Computed values

BaLaSi2(100) (space group #63), 9.1 Å thick film | r²SCAN+rVV10 | mean density of states in a window of roughly ±0.2 eV centred on EF: 0.723 states/eV per atom
Ba2Au5Ga (space group #107) | DFT-PBEsol | mean density of states in a window of roughly ±0.2 eV centred on EF: 0.387 states/eV per atom
V4Cr5 (space group #139) | DFT-HSE06 | mean density of states in a window of roughly ±0.2 eV centred on EF: 0.585 states/eV per atom
Zr2Nb2CN3(11-20) (space group #160), 7.9 Å thick film | TM | mean density of states in a window of roughly ±0.2 eV centred on EF: 0.429 states/eV per atom
TaCo4Al3(100) (space group #139), 10.2 Å thick film | HSE12 | mean density of states in a window of roughly ±0.2 eV centred on EF: 0.236 states/eV per atom | spin polarization near the Fermi level: 1.96 % | maximum atom-resolved spin moment: 1.708 μ_B
Mg4ZnGa(110) (space group #123), 6.9 Å thick film | DFT-HSE06 (remark: doubtful) | mean density of states in a window of roughly ±0.2 eV centred on EF: 0.405 states/eV per atom
Hf5Ru4In (space group #123) | DFT-PBEsol | mean density of states in a window of roughly ±0.2 eV centred on EF: 0.352 states/eV per atom
TiNbSe (space group #129), two-dimensional (2D) nanosheet, 1 ML | rVV10 | mean density of states in a window of roughly ±0.2 eV centred on EF: 0.655 states/eV per atom
CaMg2Zn9 (space group C2/m), (100) surface, 12.7 Å film | DFT-PBEsol | mean density of states in a window of roughly ±0.2 eV centred on EF: 0.322 states/eV per atom
Ti6Ni2N(100) (space group #12), 20.1 Å thick film | DFT-PBEsol | mean density of states in a window of roughly ±0.2 eV centred on EF: 1.059 states/eV per atom
Mo2GaC MAX phase (space group #194) | DFT-r2SCAN | mean density of states in a window of roughly ±0.2 eV centred on EF: 0.537 states/eV per atom
Ti4Co5Ag (space group #123) | DFT-PBEsol | mean density of states in a window of roughly ±0.2 eV centred on EF: 0.806 states/eV per atom